DFT results

β-ZrF4(100) with one added ZrF4 unit, reaction Zr* + 4 F* + Hacac(g) → ZrF3(acac)(g) + HF(g) at the added Zr atom (originally bonded to 6 F), 1.54 nm² cell by HSE06-D3(BJ)//r²SCAN+rVV10 (remark: r2SCAN+rVV10 missed its lab check on which materials etch) → energy of the overall reaction per atom removed 1.40 eV